Calculated properties

Crystal	Space group	Method	Remark	Formation energy [eV per atom]
CoPd$_{2}$PtSi$_{4}$	Pm, No. 6	DFT-r2SCAN	doubtful: it includes the strain energy of another functional's geometry	-0.55
Ge$_{5}$Mo$_{3}$Ti$_{3}$	Cm, No. 8	DFT-PBE	-	0.03